Simulation summary

1. spinel zinc indate in Fd-3m, +1.2% uniaxial strain along [001]: PET-MAD-S 1.6 (machine-learned potential) elastic strain energy 0.698 meV/atom, σ_uniaxial (tensile > 0) 1.524 GPa
2. Rb4PF in P-6m2: GGA-PBEsol density 3.357 g/cm^3, mean distance to the closest neighbouring atom 3.276 Å, unit-cell parameter a 5.509 Å, lattice constant c 7.374 Å, average F-site bond length (3 nearest neighbors) 3.181 Å
3. MgZnSSe in R3m: PET-MAD-S 1.6 (machine-learned potential) mean atomic volume 22.8 Å³ per atom
4. ZrSi3O8 in P2/m: GGA-PBE density 4.549 g/cm^3, mean distance to the closest neighbouring atom 1.835 Å, unit-cell parameter a 4.380 Å, unit-cell edge length b 2.831 Å, lattice constant c 8.934 Å, β angle of the conventional unit cell 90.20 degrees
5. Ba3ZrTi2O9 in Amm2: optB86b-vdW calculated bandgap 2.16 eV
6. SnSi3O8 in P2/m, P2/m order: GGA-PBEsol calculated bandgap 3.01 eV
7. ZnS in R3m, +1.5% shear strain between [11-20] and [0001]: GGA-PBE mean distance to the closest neighbouring atom 2.355 Å, smallest first-neighbour distance of sulfur 2.354 Å, longest S–X distance (X = first-shell neighbor) 2.363 Å
8. Sn2CdSeTe2 in P21/m: PET-OMat-S (machine-learned potential) mean atomic volume 29.9 Å³ per atom